A pair made of a C-for-O substitution and an Y-for-Zr substitution (C_{O}–Y_{Zr}) in monoclinic zirconium oxide (charge +3, on the O site with 3 Zr at 2.05 to 2.16 Å, atom: C with 2 O at 1.30 to 1.33 Å and 2 Zr at 2.45 to 2.62 Å, part of the defect) was studied in r²SCAN ΔSCF (remark: such values missed their lab check), where its initial-state C 1s binding-energy shift with respect to the C interstitial with charge +4 equals -2.78 eV.
Within r²SCAN ΔSCF on r²SCAN+rVV10 geometries, a C atom (bonded to H, 2 C and Hf; one of 5 alike) of intact adsorbed HfCp(NMe2)3 on adsorbate-free Al(111) (adsorption density 0.91 nm⁻²) (remark: not checked against measurements) is found to have an initial-state part of the C 1s shift (relative to C bonded to H, 2 C and Hf in gaseous HfCp(NMe2)3, after adding the adsorbate-free surface's work function) of 1.48 eV.
Within r²SCAN ΔSCF on r²SCAN+rVV10 geometries, a C atom (in C8H13Pt; bonded to H and 2 C; C-C 1.37 to 1.45 Å) of reacted Pt(MeCp)Me3 (split into C8H13Pt (on Ge and Si) and CH3 (on Si)) on (100)-oriented Si0.5Ge0.5 with a bare surface (tilted dimers, p(2×2) superstructure) (adsorption density 0.82 nm⁻²) (remark: not checked against measurements; one random arrangement of the alloy; other products may be lower) is found to have an initial-state part of the C 1s shift (relative to C bonded to H, 2 C and Pt in gaseous Pt(MeCp)Me3, a mean over 2 such atoms) of 0.99 eV.
A C atom (bonded to 3 H and N; C-N 1.45 Å; one of 4 alike) of intact adsorbed Sn(NMe2)4 on clean C54-TiSi2(001) (adsorption density 0.64 nm⁻²) was studied in r²SCAN ΔSCF on r²SCAN+rVV10 geometries (remark: not checked against measurements; the thin slab distorts; the surface is metastable, as it has a lower form; partly dissociated, with a bond stretched by over 18%; at best metastable, as a reacted form is lower), where its C 1s core-level shift excluding final-state screening (vs. C coordinated to 3 H and one N in Sn(NMe2)4 gas, adsorbate-free substrate work function added) equals 0.12 eV.
A C atom (in C9H24N3Zr; bonded to 2 H, N and C; C-N 1.47 Å, C-C 1.52 Å) of the adsorbed product of the step Zr(NEtMe)4 → Zr(NEtMe)3* + NEtMe* on clean TiN(100) (adsorption density 0.86 nm⁻²) was studied in r²SCAN ΔSCF on r²SCAN+rVV10 geometries (remark: not checked against measurements; the product may have lower forms), where its initial-state part of the C 1s shift (relative to C bonded to 2 H, N and C in gaseous Zr(NEtMe)4, after adding the adsorbate-free surface's work function) equals 0.91 eV.
A C atom (in CO; bonded to O, and to 2 Si of the surface) of reacted CO (inserted into a surface Si-Si bond) on bare 2×2 adatom–rest-atom reconstructed (111) face of Si (adsorption density 0.65 nm⁻²) was studied in r²SCAN ΔSCF on r²SCAN+rVV10 geometries (remark: not checked against measurements; the real surface's full reconstruction is left out; other products may be lower), where its ΔBE_initial(C 1s) vs. C bonded to O in CO(g) equals -0.04 eV.
A C atom (bonded to 3 Si at 1.78 to 1.79 Å; 2.1 Å from the defect's centre; 3.5 Å into the 4H-SiC from the interface) at a Si vacancy (charge -3; spin moment 1 μB; 5.3 Å into the 4H-SiC from the interface) in a stack of SiO2/4H-SiC(11-20) stack was studied in PBEsol ΔSCF on HSE06 geometries (remark: atoms' shifts narrowly missed their lab check; one small model of the interface), where its initial-state term of ΔE_B(C 1s) relative to the same atom in the defect-free model equals -2.65 eV and its final-state contribution to the C 1s core-level shift relative to the same atom without the defect equals -0.23 eV.
A C atom (bonded to 2 C and F; one of 2 alike) of intact adsorbed hexafluorobutadiene on clean Ge(100)-p(2×2) with buckled dimers (adsorption density 0.78 nm⁻²) was studied in r²SCAN ΔSCF on r²SCAN+rVV10 geometries (remark: not checked against measurements), where its initial-state part of the C 1s shift (relative to C bonded to 2 C and F in gaseous C4F6) equals -0.22 eV.